| Crystal | Symmetry | Case | Method | Remark | Result | expt. |
|---|---|---|---|---|---|---|
| silica | I-4 | - | PBE | - | heat of formation -2.69 eV atom⁻¹ | SiO2 (α-tridymite): formation enthalpy = -909 kJ/mol, or -3.14 eV/atom |
| CdZnS2 | P3m1 | Te substituting for S (next to 1 Cd and 3 Zn), 1 in 18 | LDA | - | calculated largest spacing between adjacent energy levels near the Fermi level 1.086 eV; calculated highest occupied to lowest unoccupied eigenvalue gap 1.086 eV | - |
| Fe2PtNi(110) | Pmmm | 6.3 Å film | optB88-vdW | - | WF 4.94 eV | - |
| HfTa2C3 | I4/mmm | (110) surface, 4.5 Å film | PBEsol | - | WF 3.30 eV | - |
| WMoS4 | Pm | sheet, 2 layers | LDA | doubtful | electron affinity 4.44 eV | - |
| Al2Ga2As3Sb | Pmm2 | - | LDA | doubtful | reciprocal of the direction-averaged inverse hole effective mass 0.106 m0 | - |
| BiAsO4 | I41/a | (001) surface, 5.8 Å film | LAK | doubtful: it includes the strain energy of another functional's geometry | γ_surf 0.64 J m-2 | - |
| Li2TaNbO6 | R-3 | - | PBE | - | calculated E_gap 2.79 eV | - |
| PdNiSi2 | Pmm2 | - | MACE-MPA-0 (machine-learned potential) | - | mean atomic volume 12.9 Å³/atom | - |
| TlGaSSe | - | neutral Se vacancy in a sheet, 36-atom cell | PBE | doubtful | electron affinity 4.74 eV | - |
| TiSiO4 | Cmmm | (010) surface, 15.6 Å film | LDA | - | γ_surf 1.39 J m-2 | - |
| MgZnO2 | Pmc21 | (010) surface, 11.2 Å film | rigid-ion Morse (force field) | - | γ_surf 1.22 J m-2 | - |